NiPtCoMn (space group Pmmm); LDA (remark: doubtful: it includes the strain energy of another functional's geometry); energy of formation 0.01 eV per atom